First-principles data

1. double perovskite MgNd2O6Ti: r²SCAN incompressibility 167 GPa
2. Pd2Se3 (Pmmn), (0 0 1) face: r²SCAN+rVV10 γ_surf 0.15 J/m²
3. Ti2MoIr (Fm-3m), (211) surface: LDA work function 4.23 eV
4. GdIn5Pt2Sn2 (I-4m2): r²SCAN modulus of rigidity 33 GPa, E 87 GPa